| Crystal | Functional | W_sep [J/m²] | Shortest interatomic distance across the interface [angstrom] | Interface dipole Δ [eV] |
|---|---|---|---|---|
| SnSe2(0001) deposited on OsP2(010) | r2SCAN+rVV10 | 0.61 | 2.22 | 0.38 |